Compound  Symmetry  Method  Remark  AlPS3Se–GaPS3Se mixing energy (P1 endmembers as reference) [meV/atom]
AlGaP2S6Se2  P1  SOGGA11-X  doubtful: it includes the strain energy of another functional's geometry  0.048